DFT results

compound, system, theory, remark, "ΔE_rem (minimum over sites found, any ligands supplied by the surface) [eV]"
"Si(100)-p(2×2) + 3.4 F/nm², adsorbed on the bare buckled-dimer surface", "removal of one surface atom as SiF2(g), periodic surface cell, 1.18 nm² in area", RPBE//r2SCAN+rVV10, not checked against measurements; an upper bound, 3.75
"initially bare Si0.5Ge0.5(100), with buckled dimers (p(2×2)), after adsorbing 1.6 HF per nm²", "removal of one surface atom as SiF(g), periodic surface cell, 1.23 nm² in area", r2SCAN+rVV10, not checked against measurements; an upper bound; one random arrangement of the alloy, 4.87
"initially bare wurtzite ZnO(10-10), after adsorbing 3.0 HBr per nm²", "removal of one surface atom as H2O(g), 1.34 nm² cell", rev-vdW-DF2//r2SCAN+rVV10, not checked against measurements; an upper bound, 2.90
restructured amorphous Al2O3 surface bearing OH groups following uptake of 7.2 HF per nm², "removal of one surface atom as H2O(g), periodic surface cell, 1.11 nm² in area", rev-vdW-DF2//r2SCAN+rVV10, "not checked against measurements; a rebuilt layer, which a real surface needn't reach; an upper bound; one patch of a glass that a learned potential made", 0.70
"Mo(110) slab, initially bare, with Br surface coverage of 7.2 atoms per square nanometre", "removal of one surface atom as MoBr5(g), periodic surface cell, 0.84 nm² in area", RPBE//r2SCAN+rVV10, not checked against measurements; an upper bound, 8.23
"initially bare Al(110), after adsorbing 6.7 S per nm²", "removal of one surface atom as Al(g), 0.90 nm² cell", rev-vdW-DF2//r2SCAN+rVV10, "not checked against measurements; a rebuilt layer, which a real surface needn't reach; an upper bound", 3.79
"initially bare MgO(100) after substitution of 2.8 O per nm², each by 2 Cl", "removal of one surface atom as MgCl2(g), periodic surface cell, 1.41 nm² in area", RPBE//r2SCAN+rVV10, "not checked against measurements; a rebuilt layer, which a real surface needn't reach; an upper bound", 1.13
"initially bare NiAl(110), after adsorbing 13.0 Br per nm²", "removal of one surface atom as NiBr2(g), 0.92 nm² cell", RPBE//r2SCAN+rVV10, "not checked against measurements; a rebuilt layer, which a real surface needn't reach; an upper bound", 2.43
"rearranged form of bare C54-TiSi2(001), after adsorbing 11.5 H per nm²", "removal of one surface atom as Ti(g), periodic surface cell, 1.57 nm² in area", r2SCAN+rVV10, "not checked against measurements; a rebuilt layer, which a real surface needn't reach; an upper bound", 6.68
"HCl-treated bixbyite Y2O3(111) (bare before treatment, 4.6 HCl/nm² adsorbed)", "removal of one surface atom as H2O(g), periodic surface cell, 1.94 nm² in area", r2SCAN+rVV10, "not checked against measurements; a rebuilt layer, which a real surface needn't reach; an upper bound", 1.37
"restructured hydroxylated hexagonal La2O3(0001) carrying OH, following ligand exchange of 10.0 OH nm⁻² for F", "removal of one surface atom as LaF3(g), periodic surface cell, 1.20 nm² in area", HSE06//r2SCAN+rVV10, "not checked against measurements; a rebuilt layer, which a real surface needn't reach; an upper bound", 4.93
"Cu(100) slab, initially bare, with O surface coverage of 1.0 atoms per square nanometre", "removal of one surface atom as CuO(g), periodic surface cell, 1.01 nm² in area", r2SCAN+rVV10, not checked against measurements; an upper bound, 6.52